HSE06 (partly with r2SCAN force constants) + T-matrix and Boltzmann transport run on β-Si3N4, silicon-site arsenic, q = -3, As relaxed off-site to a vacancy–interstitial-like geometry, no electron–phonon scattering, defect density 1e20 cm⁻³, isotropic average (remark: the same calculation in r2SCAN missed its lab check on dopants that give free carriers; the defect's scattering is probably a little low; this method makes the pure crystal's conductivity far too high) finished: added thermal resistivity at 300 K = 11 m K/kW